Computed values

compound & space group & system & functional & remark & result \\
\hline
monoclinic HfO$_{2}$ & - & pair made of nitrogen substituting for oxygen and fluorine substituting for oxygen, charge +1, spin 1/2, on the O site with 3 Hf at a mean 2.08 Å and the O site with 3 Hf at a mean 2.08 Å, about C1 symmetry, nucleus: F with 3 Hf at 2.17 to 2.28 Å and 1 O at 2.48 Å, part of the defect, 2.76 Å from the atom with the most spin & PBEsol on HSE06 geometries & this charge is never the stable one & net spin on the atom (in its Voronoi cell) 0.008 electrons \\
rutile O$_{2}$Sn & - & pair made of a missing tin atom and a missing oxygen atom, charge -1, spin 1/2, about C1 symmetry, nucleus: Sn with 6 O at 2.06 to 2.09 Å, 3.58 Å from the atom with the most spin & HSE06 & - & net spin on the atom (in its Voronoi cell) -0.001 electrons; net p spin on the atom (in its PAW sphere) -0.001 electrons \\
Si & - & pair made of a single vacancy and a sulfur substitutional, charge -1, spin 1/2, about Cs symmetry, nucleus: Si with 4 Si at 2.36 to 2.37 Å, 4.06 Å from the atom with the most spin, mean of 2 alike & HSE06 & sensitive to the k-mesh & net spin on the atom (in its Voronoi cell) 0.018 electrons; net s spin on the atom (in its PAW sphere) 0.002 electrons; net p spin on the atom (in its PAW sphere) 0.006 electrons; net d spin on the atom (in its PAW sphere) 0.001 electrons \\
alpha-quartz O$_{2}$Si & #154 & pair made of magnesium substituting for silicon and boron substituting for silicon, charge -2, spin 1/2, about C1 symmetry, nucleus: Si with 4 O at 1.59 to 1.62 Å, 3.48 Å from the atom with the most spin & PBEsol on HSE06 geometries & - & net spin on the atom (in its Voronoi cell) 0.002 electrons \\
4H-CSi & - & pair made of a missing carbon atom and oxygen substituting for carbon, 4H polytype, charge +1, spin 1/2, on the hexagonal site of C and the quasi-cubic site of C, about Cs symmetry, nucleus: Si with 4 C at 1.88 to 1.93 Å, 3.12 Å from the atom with the most spin, mean of 2 alike & DD-PBE0 on HSE06 geometries & - & net spin on the atom (in its Voronoi cell) 0.006 electrons \\
beta-N$_{4}$Si$_{3}$ & - & magnesium substituting for silicon, charge 0, spin 1, about Cs symmetry, nucleus: Si with 4 N at 1.72 to 1.74 Å, 1.74 Å from the atom with the most spin & DD-PBE0 on HSE06 geometries & - & net spin on the atom (in its Voronoi cell) 0.001 electrons \\
ordered Hf$_{0.5}$Zr$_{0.5}$O$_{2}$ & #7 & carbon substituting for oxygen, polar orthorhombic phase, Hf and Zr in alternate (001) planes, charge -1, spin 1/2, on the O site with 2 Hf and 2 Zr at a mean 2.19 Å, about C1 symmetry, nucleus: Hf with 7 O at 2.04 to 2.25 Å, 4.23 Å from the atom with the most spin & r²SCAN on HSE06 geometries & this charge is never the stable one & net spin on the atom (in its Voronoi cell) 0.005 electrons \\
zinc blende Si$_{0.5}$Ge$_{0.5}$ & #216 & pair made of interstitial hydrogen and phosphorus substituting for silicon, an ordered alloy, charge +1, spin 1/2, about C3v symmetry, nucleus: Si with 4 Ge at 2.39 to 2.40 Å, 5.79 Å from the atom with the most spin, mean of 3 alike & r²SCAN on HSE06 geometries & this charge is never the stable one & net spin on the atom (in its Voronoi cell) 0.022 electrons \\